Computed values

Task: estimate the r2SCAN result for the (01-18) surface of BeCO3 (beryllium carbonate) in R-3c.
Answer: surface energy 0.16 J/m2

Q: What does r2SCAN+rVV10 give for the FeNaSe2 (41-50) surface in R3?
A: The surface energy is 0.49 J/m2.